DFT results

At the DFT-LDA level, ordered CdSnAs1.5P0.5 in C2 (remark: doubtful: it includes the strain energy of another functional's geometry) shows a mixing energy relative to CdSnP2 and CdSnAs2 in the I-42d structure of 1.575 meV atom⁻¹.